Within GGA-PBEsol, monoclinic Co2AgPd (P2/m, #10) (+1% uniaxial strain along [001]) is found to have a density of states within about 0.2 eV of the Fermi level of 1.204 states/eV per atom, a mean Fermi velocity of 2.740 10⁵ m/s, a spin polarisation near the Fermi level of -75.01 %, a largest spin moment on one atom of 1.814 μB, an energy relative to the unstrained cell of 0.746 meV/atom and a uniaxial stress, positive in tension of 1.964 GPa.
hexagonal Hf3Pt (P63/mmc, #194) (at 5 GPa) was studied in DFT-LDA, where its density of states within about 0.2 eV of the Fermi level equals 0.997 states/eV per atom.